DFT results

At the r²SCAN-L level, a neutral Hf vacancy (next to 8 Ru) in Hf3Ru2Ir (space group P4/mmm) (24-atom cell, from the pure elements) (remark: doubtful: it includes the strain energy of another functional's geometry) shows a defect formation energy of 2.99 eV.

At the PBEsol level, the (110) surface of Se4V3 (space group No. 12) (thickness t = 6.4 Å) (remark: not the ground state) shows a work function of 4.73 eV.

According to PBEsol, the (110) surface of MoNb2V (space group No. 225) (thickness t = 8.9 Å) has a work function of 4.59 eV.

At the HSE06 level, a (100)-oriented slab of FeGe2MnY (about 8 Å thick, with chromium in place of the outermost manganese) shows a theoretical band gap of 0.00 eV.

At the HSE06 level, the (311) surface of L12 Rh3Sc (thickness t = 4.7 Å) (remark: doubtful: it includes the strain energy of another functional's geometry) shows a surface energy of 2.35 J/m2.

At the PBEsol level, the (100) surface of Sr2Pt2Sn (space group C2/c) (9.8 Å film) shows a surface energy of 0.86 J/m2.

At the r²SCAN+D3(BJ) level, BrCa4Cl3F2H2 (space group No. 42) shows an energy of formation of -2.65 eV/atom.

According to r²SCAN+D3(BJ), a sheet of YHSe2 (space group P21/m) (1 layer) has an ionization energy of 6.25 eV.

At the r2SCAN level, the neutral point defect Nb_Al (next to 8 Al, 2 Mo, 1 Nb and 1 Ti) in Al12Mo2NbTi (space group No. 139) (32-atom supercell, elemental reference states) shows a defect formation energy of 1.58 eV.

At the rMS-RPBEl level, the point defect Ge_N in C2NH8Br (space group No. 11) (1 in every 4 substituted) shows a net spin moment of the cell of 0.999 μB and a largest spin moment on one atom of 0.228 μB.

At the HSE06 level, the (110) surface of C3N2Zr6 (space group No. 12) (thickness t = 4.7 Å) shows a work function of 2.88 eV.

At the PBEsol level, As2Cu2Li3Na (space group No. 6) shows a density of 3.923 g/cm³, a mean distance to the nearest neighbour of 2.536 Å, a lattice constant a of 5.143 Å, a lattice constant b of 4.977 Å, a lattice constant c of 5.383 Å and a β of the conventional cell of 99.79 °.

At the optB86b-vdW level, Pt5Zn3 (space group No. 65) shows a density of states within about 0.4 eV of the Fermi level of 0.515 states/eV per atom.

At the r2SCAN level, the neutral point defect W_Al (site 1 of 6) in Al12NbTiW2 (space group No. 47) (32-atom supercell, elemental reference states) shows a defect formation energy of 1.25 eV.

According to r2SCAN, Nb substituting for V (site 2 of 3) in V3RuNi3Si5 (space group R3m) (1 in 9) has a lattice constant a of 3.828 Å, a lattice constant c of 39.88 Å, a mean distance from the doped site to its 10 nearest neighbours of 2.669 Å and a change in volume per atom of 0.977 %.

At the r2SCAN level, the (10-11) surface of BRbS2 (space group No. 167) (thickness t = 11.2 Å) shows a surface energy of 0.18 J/m2.